formula	system	method	remark	thermochemical threshold energy at 0 K [eV]
gas-phase dissociative ionization e⁻ + NHEt → C2H5⁺ + NH + 2 e⁻	parent molecule: ethylaminyl radical	r2SCAN-D4//ωB97X-D3(BJ)	not checked against measurements	11.50
ion-pair production in the gas phase (e + GaF3(CO) → CO⁺ + GaF3⁻ + e)	-	ωB97M-V//ωB97X-D3(BJ)	not checked against measurements	12.84
gas-phase DEA channel GeH(GeH3) + e⁻ → GeH + GeH3⁻	-	ωB97M-V//ωB97X-D3(BJ)	not checked against measurements	0.64
gas-phase EI fragmentation pathway GeFI + e⁻ → GeI + F⁺ + 2e⁻	-	PBE0-D3(BJ)//ωB97X-D3(BJ)	not checked against measurements	22.57